Simulation summary

Q: What does LDA give for Ti2Ag5Au [Cmmm] (remark: doubtful: it includes the strain energy of another functional's geometry)?
A: The mixing enthalpy with respect to I4/mmm TiAu₃ and I4/mmm TiAg₃ is -3.422 meV atom⁻¹.